{"formula": "cyclo[CCCH2CH2CCCH2CH2]* + O* → cyclo[CCCH2CH2CCCH2CH]* + OH* on Ir(100)", "xc": "r2SCAN+rVV10//rev-vdW-DF2", "remark": "the same calculation in rev-vdW-DF2 missed its lab check", "transition-state energy relative to the separately adsorbed reactants [eV]": 1.10}
{"formula": "theta-aluminum(III) oxide", "case": "interstitial H atom paired with F on the O site, charge +1, spin 1/2, on the O site with 3 Al at a mean 1.83 Å, about C1 symmetry, nucleus: Al with 3 O at 1.73 to 1.77 Å, 1 F at 1.86 Å and 1 H at 1.98 Å, 1.98 Å from the atom with the most spin", "xc": "r2SCAN on HSE06 geometries", "remark": "this charge is never the stable one; the isotropic part lacks core polarization", "²⁷Al Fermi contact coupling A_iso [MHz]": 53.4, "b(²⁷Al) = (A_∥ − A_iso)/2 [MHz]": 10.4}
{"formula": "clean diamond(100)-(2×1) surface with symmetric dimers", "case": "etch step CHF3(g) → CF2 (near the surface, with no covalent bond to it) + F (on 1 C) + H (on 1 C) (CHF3 breaking its C-F bond), supercell cross-section 1.01 nm²", "xc": "r2SCAN+rVV10", "remark": "its k-points omit Γ, so the gap may be too wide; r2SCAN+rVV10's magnetism here may be an artefact", "computed initial thin-slab band gap including surface states [eV]": 1.83, "computed HOMO–LUMO gap of the thin slab with the reaction products adsorbed, including surface states [eV]": 1.88}
{"formula": "gallium monoarsenide (GaAs)", "case": "S on the As site paired with O on the As site, charge +1, spin 1/2, about Cs symmetry, nucleus: S with 4 Ga at 2.44 to 2.50 Å, part of the defect, 2.5 Å from the atom with the most spin", "xc": "DFT-HSE06", "remark": "this charge is never the stable one", "e²Qq/h of ³³S [MHz]": 2.74, "asymmetry parameter η": 0.43, "Voronoi atomic spin population ρ [electrons]": 0.062, "local s-channel spin population (PAW-sphere projection) [electrons]": 0.005, "p-projected spin magnetization within the atom's PAW sphere [electrons]": 0.029, "N_d↑ − N_d↓ in the atom's PAW sphere [electrons]": 0.003}
{"formula": "clean In2O3(111) (bixbyite, space group Ia-3)", "case": "O atom (bonded to Mo, and to In of the surface) of intact adsorbed MoO2Cl2, surface coverage 0.56 nm⁻²", "xc": "PBEsol ΔSCF on r2SCAN+rVV10 geometries", "remark": "not checked against measurements; at best metastable, as a reacted form is lower; less sure, as electrons probably drifted into a level that the hole pulls down", "O 1s XPS chemical shift referenced to the O atom bonded to Mo in the free MoO2Cl2 molecule [eV]": -2.00}
{"formula": "polar orthorhombic ZrO2 (space group 29) with cation-site Be at 3.12% and compensating O vacancies on 1.56% of the O sublattice", "case": "film orientation (111), biaxial strain 0%, one Zr31BeO63 SQS, switching path: uniform, via tetragonal", "xc": "DFT-PBEsol", "remark": "not checked against measurements", "ferroelectric switching barrier [meV per formula unit]": 21.0, "energy of the polarization-reversed state with respect to the starting state, for a fixed dopant arrangement [meV per formula unit]": 3.3, "ferroelectric polarization P_s along c, half of the total reversal 2P_s [μC cm⁻²]": 49.8}
{"formula": "zinc-blende AlP", "sg": "F-43m", "case": "vacancy on P's site, charge +1", "xc": "HSE06 (partly with r2SCAN force constants) + T-matrix", "remark": "not checked against measurements; the defect's scattering is probably a little low; a charged defect's resonance can depend on the cell's size; a lower structure may have been missed; this charge state may not be the stable one; rough, as an atom is too loosely held to be harmonic", "f_res,min from the phonon scattering phase shifts, sharp or broad resonance [THz]": 1.7}
{"formula": "Ti-N bond scission of Ti(NH2)3-NHTi(NH2)3 by HCl in water, as a cluster model of nitrogen-rich Ti nitride", "case": "with 3 extra waters treated explicitly, 1 mol L⁻¹ preassembled etchant, direct pathway involving no adduct", "xc": "r2SCAN-D4/SMD//B3LYP-D4", "remark": "this method missed its lab check; includes the metal's uptake of water; the metal may hold too few waters; forms with a further bridge, which can be much lower, were left out", "ΔG of the reactant complex vs. separated reactants (25 °C) [kJ/mol]": -423.9, "free energy change from the separate reactants to the Ti-N bond-breaking transition state at 25 °C [kJ/mol]": -359.2, "product-complex free energy at 25 °C, referenced to the free reactants [kJ/mol]": -410.2}
{"formula": "HfZrO4", "sg": "Pc", "case": "Al on Zr's site next to interstitial H, polar orthorhombic phase, Hf and Zr in alternate (001) planes, charge +1, spin 1/2, about C1 symmetry, nucleus: Zr with 7 O at 2.04 to 2.25 Å, 2.04 Å from the atom with the most spin", "xc": "PBEsol on HSE06 geometries", "remark": "a lower, rearranged state exists; the isotropic part lacks core polarization", "⁹¹Zr anisotropic hyperfine coupling constant b (A∥ = a + 2b) [MHz]": 0.35}
{"formula": "β-Si3N4 (0001) surface holding 6.0 F atoms and 6.0 NH species per nm²", "case": "N atom (in C2H6N; bonded to 2 C, and to Si of the surface) of reacted Zr(NMe2)4 (split into C6H18FN3Zr (with F from the slab, with no bond to the surface) and C2H6N (on Si)), surface coverage 0.67 nm⁻²", "xc": "HSE06 ΔSCF on r2SCAN+rVV10 geometries", "remark": "not checked against measurements; other products may be lower", "N 1s core-electron binding energy shift (ΔCEBE) from N attached to 2 C and one Zr in gaseous Zr(N(CH3)2)4 [eV]": 0.96}
{"formula": "amorphous Ga-Zn-O with Ga:Zn = 1:2", "case": "Zn atom (bonded to 4 O; 3.56 Å from the defect) at interstitial H (charge -1; as H on metal; nearest metals Zn at 1.6 Å, Zn at 1.6 Å, Ga at 3.0 Å, Zn at 3.5 Å and Zn at 3.6 Å)", "xc": "HSE06 on r2SCAN geometries", "remark": "such values missed their lab check; a learned potential made the glass; usually not the lowest form at this charge; includes a lasting rearrangement of the glass", "C_Q(⁶⁷Zn) [MHz]": 18.6}
{"formula": "amorphous In-Ga-O with In:Ga = 3:1", "case": "O atom (bonded to 4 In at 2.15 to 2.43 Å), pristine structure from quench run 5", "xc": "HSE06 on r2SCAN geometries", "remark": "such values missed their lab check; a learned potential made the glass", "NQCC C_Q for ¹⁷O [MHz]": -3.23}
{"formula": "monoclinic gallium sesquioxide", "case": "S on the O site paired with Fe on the Ga site, lowest-energy configuration for each charge state", "xc": "DD-r2SCAN", "remark": "the supercell may bias an open shell's anisotropy; not checked against measurements", "minimum eigenvalue of the elastic dipole tensor P(q = -1), electron chemical potential at the VBM (positive for a defect that expands the host) [eV]": 15.4, "intermediate principal value of the force dipole tensor (elastic dipole, positive for dilation of the crystal) in the -1 charge state, E_F at the valence band top [eV]": 20.0, "largest principal value of the elastic dipole tensor in charge state -1 with the Fermi level at the VBM (positive for lattice expansion) [eV]": 24.0}
{"formula": "hydroxylated (0001) surface of wurtzite ZnO with 5.6 bridging OH groups per nm²", "case": "surface Zn atom (bonded to 4 O; 1.2 Å below the adsorbate-free surface's top heavy atom; one of 2 alike) beside the adsorbed product of the step O-H* + In(acac)3 → O-In(acac)2* + Hacac, surface coverage 0.92 nm⁻²", "xc": "HSE06 ΔSCF on r2SCAN+rVV10 geometries", "remark": "its lab check passed, but had no case like this; the slab has an unscreened polarization field; the slab's own field lowers the top's lines by roughly 0.2 eV against the substrate's; its calibration, in a metal, may not carry over; the product may have lower forms", "Zn 2p3/2 binding energy (referenced to the vacuum level of the adsorbate-free surface, calibrated to one measured line) [eV]": 1024.44}
{"formula": "bare Al(111)", "case": "ordered monolayer of the alcohol C12H26O (R-OH → RO* + ½ H2, R = dodecyl), 3.63 molecules per nm², 1 per cell", "xc": "optB88-vdW on rev-vdW-DF2 geometries", "remark": "not checked against measurements; noisy by about 0.05 eV", "work function of the bare surface [eV]": 4.23}
{"formula": "Al(C2H5)2Cl* → Al(C2H5)2* + Cl*, Al/Cu-terminated η2-CuAl(001), axes b < c < a", "xc": "harmonic transition-state theory on rev-vdW-DF2", "remark": "this method missed its lab check on barriers", "log10(k_f/s⁻¹) at 200 °C": 6.1, "log10(k_f/s⁻¹) at 300 °C": 7.3, "log10(k_f/s⁻¹) at 400 °C": 8.1, "300 °C reverse rate constant per site at unit coverages, log10(k/s⁻¹)": 8.3, "log10 of the reactive uptake coefficient per gas-surface collision at T = 300 °C": 0.0}
{"formula": "bare hexagonal La2O3(0001)", "case": "B atom (in B2H6; bonded to 4 H, and to La of the surface) of reacted B2H6 (rearranged), coverage 0.83 per nm²", "xc": "r2SCAN on r2SCAN+rVV10 geometries", "remark": "other products may be lower; a little less sure, as it converged slowly", "Q_Bader of B (final state, incl. core-hole charge) [e]": -0.05, "adsorbate's uptake of Bader electrons in response to core ionisation (overstates the charge transfer)": 0.18}
{"formula": "aluminium nitride (AlN)", "case": "Zn on the Al site paired with S on the N site, lowest-energy configuration for each charge state", "xc": "DD-r2SCAN", "remark": "not checked against measurements", "relaxation volume ΔV_rel of the +1 charge state, Fermi energy at the valence band edge [Å3]": 15.4, "relaxation volume (charge state +1, electron reservoir at the CBM) [Å3]": 22.4, "slope of defect formation energy vs. (001) biaxial tensile strain, charge state +1, Fermi level at VBM [meV/%]": -267, "strain sensitivity of the defect formation energy under [100] uniaxial tensile stress, signed minimum over orientations (q = +1, Fermi level at VBM) [meV/%]": -107, "max. dE_f/dε over orientations (uniaxial stress ∥ [100], tensile ε > 0, q = +1, E_F = E_VBM) [meV/%]": -89}
{"formula": "amorphous In-Zn-O with In:Zn = 1:5", "case": "O atom (neighbours Zn at 1.91 Å (which has 4 O), Zn at 2.00 Å (4 O), Zn at 2.01 Å (4 O), Zn at 2.05 Å (4 O)), quenched, defect-free, sample ID 2, 1 eV broadening applied, energy calibrant: measured ZnO peak", "xc": "r2SCAN with half a core hole", "remark": "not checked against measurements; a learned potential made the glass", "O K-edge σ_abs at peak 1 of 3 [Mb]": 1.09, "O K-edge XAS intensity at the top of peak 2 of 3 (as a cross section) [Mb]": 1.07, "O K-edge absorption cross section at the 3rd of 3 peaks [Mb]": 0.64}
{"formula": "InGaZnO4 (R3m) with B on 25% of the Zn sites (3.1×10²¹ cm⁻³)", "case": "crystal with Ga and Zn in separate layers, periodic array of neutral dopants, at the undoped r2SCAN lattice, site symmetry m, no spin-orbit coupling", "xc": "DFT-r2SCAN", "remark": "not checked against measurements; the host is distorted throughout the cell; another form is close in energy, and other methods may prefer it", "CBM shift upon doping, with host-core alignment [eV]": -0.117, "band-unfolding weight of the CBM state [%]": 93, "B character of the CBM [%]": 1.0}
{"formula": "OH-terminated bixbyite Y2O3(111) with a bridging OH density of 3.1 nm⁻²", "case": "surface O atom (bonded to 3 Y, and to Mo of the adsorbate; 0.5 Å below the adsorbate-free surface's top heavy atom) beside reacted MoO2Cl2 (split into ClMoO2 (on O and Y) and Cl (on Y)), surface coverage 0.52 nm⁻²", "xc": "r2SCAN+rVV10", "remark": "other products may be lower", "shortest O-Y bond distance [angstrom]": 2.31, "d_max(O–Y) [angstrom]": 2.67, "r(O_surf–Mo_ads) [angstrom]": 2.04}
{"formula": "cubic ordered Ga0.875Al0.125As", "sg": "F-43m, no. 216", "case": "Pd on the Al site, atomically ordered alloy", "xc": "DD-RSH-CAM", "remark": "spin-orbit coupling matters here, and is left out; less sure for a partly filled d or f shell; a lower state may be missing", "E(-2/-1) - E_VBM [eV]": 1.20, "E_CBM - E(-2/-1) [eV]": 0.51}
{"formula": "aqueous cleavage of the Si-O bond of SiF-O at a corner of the prism Si6O9, on the edge between its two triangles, whose other corners bear H (a cluster model of SiO2) by acid hydrolysis with H3O⁺", "case": "3 added explicit waters, c(etchant) = 1 mol/L, along the associative path", "xc": "LC-ωPBE-D3(BJ)/SMD//B3LYP-D4", "remark": "this method missed its lab check; a structure keeps a stray imaginary mode; probably too high, as the hydronium must stay beside the bond", "Gibbs free energy change at 25 °C on going from the separated reactants to transition state 4 (breaking of the Si-O bond) [kJ/mol]": 105.1}
{"formula": "NH-decorated O vacancy near the interface of monoclinic HfO2(001) on an amorphous SiO2 layer", "case": "distance from interface 1 into the amorphous SiO2: 2.0 Å", "xc": "DFT-HSE06", "remark": "one site in one model; includes a wider rearrangement of the stack; this method missed its lab check", "(+4/+3) charge transition level above the VBM of monoclinic HfO2 [eV]": 0.57}
{"formula": "bilayer of GaSe-type GaInS2 (S-Ga-In-S from the bottom) in AbbA BaaB stacking", "case": "atomic planes listed from the bottom, A/B/C for anions and a/b/c for cations", "xc": "r2SCAN+rVV10", "remark": "not checked against measurements", "VBM relative to the vacuum level above (at 0.21 of the way from Γ to K) [eV]": -6.681, "contribution of layer 1 from the bottom to the valence band maximum [%]": 23, "contribution of layer 2 from the bottom to the valence band maximum [%]": 77, "CBM energy at the Γ point referenced to the top-surface vacuum level [eV]": -4.807, "contribution of layer 1 from the bottom to the conduction band minimum [%]": 85, "contribution of layer 2 from the bottom to the conduction band minimum [%]": 15}
{"formula": "RhCl3 adsorbed on the Rh(111) surface precovered with 6.0 × 10^14 Cl atoms/cm²", "case": "cell cross-section 1.01 nm^2", "xc": "optB88-vdW//rev-vdW-DF2", "remark": "the same calculation in rev-vdW-DF2 missed its lab check on clean surfaces; an adsorbed state may be short-lived", "binding energy to the surface (negative if bound) [eV]": -2.92}
{"formula": "zeta-diniobium pentoxide", "case": "N on the O site, 8f Wyckoff site, 2 Nb neighbours, mean distance 1.94 Å", "xc": "DFT-HSE06", "remark": "this charge state isn't settled", "nearest-neighbor N-O distance (charge state +7) [angstrom]": 1.20, "magnitude of the N displacement from its lattice site for defect charge +7 [angstrom]": 2.71, "nearest-neighbor N-O distance (charge state +5) [angstrom]": 1.20, "magnitude of the N displacement from its lattice site for defect charge +5 [angstrom]": 1.78, "nearest-neighbor N-Nb distance (charge state -1) [angstrom]": 1.76, "magnitude of the N displacement from its lattice site for defect charge -1 [angstrom]": 0.04}
{"formula": "amorphous InGaZnO_x (In/Ga/Zn molar ratio 3/2/1)", "case": "O atom (bonded to 2 In and 1 Ga; to 3 In without the defect; 2.44 Å from the defect) at interstitial H (charge -1; as H on metal; nearest metals In at 1.8 Å, In at 1.9 Å, Zn at 3.0 Å, In at 3.2 Å and Ga at 3.2 Å)", "xc": "DFT-r2SCAN", "remark": "such values missed their lab check; a learned potential made the glass; usually not the lowest form at this charge; includes a lasting rearrangement of the glass", "NQCC C_Q for ¹⁷O [MHz]": 5.60, "electric field gradient asymmetry parameter": 0.13}
{"formula": "freestanding monolayer h-BN with Ag substituted at the N site", "xc": "DFT-HSE06", "remark": "a lower bound, as the guest's own compounds aren't counted; not checked against measurements", "formation energy in charge state 0, B-rich conditions, with Ag in equilibrium with fcc Ag [eV]": 5.96, "formation energy in charge state 0, N-rich conditions, with Ag in equilibrium with fcc Ag [eV]": 8.63}
{"formula": "thermal ALD of Ni on Ni(111) from NiCp(NO), then O3, then H2", "case": "doses: 10 Pa for 2 s then 100 Pa for 10 s then 100 Pa for 10 s, with 5 s purges", "xc": "a mean-field microkinetic model on optB88-vdW//rev-vdW-DF2 (worse than guessing on published processes)", "remark": "this model missed its lab check; the model has no sink for the precursor's carbon, so any that stays limits growth; no sign that the precursor is stable", "highest temperature of the ALD window, scanned from 50 to 400 °C [°C]": 400}
{"formula": "decomposition of SiH3Cl* to SiH2Cl* + H* on the Ni/Si termination of NiSi(111) in the presence of preadsorbed nickel (7.8 atoms/nm²)", "case": "cell cross-section 1.16 nm^2", "xc": "harmonic transition-state theory on rev-vdW-DF2", "remark": "this method missed its lab check on clean surfaces' barriers; an adsorbed state may be short-lived; it may split as it lands; the saddle is mainly another motion than the bond's breaking", "log10(k_f/s⁻¹) at 200 °C": 13.0, "log10(k_f/s⁻¹) at 300 °C": 13.1, "log10(k_f/s⁻¹) at 400 °C": 13.1}
{"formula": "bare (111) surface of Cu2O", "case": "etch step HF(g) → F (on 1 Cu) + H (on 1 O), with the surface's Cu-Cu, Cu-Cu and Cu-Cu formed, and Cu-Cu, Cu-Cu, Cu-Cu, Cu-Cu, Cu-Cu and Cu-Cu parted (HF splitting its H-F bond, starting over Cu and O), supercell cross-section 1.24 nm²", "xc": "r2SCAN+rVV10", "remark": "the starting surface has a lower form; the surface is metastable, as it has a lower form", "vibrational zero-point correction to the product energy with respect to the infinitely separated reactants [eV]": 0.10}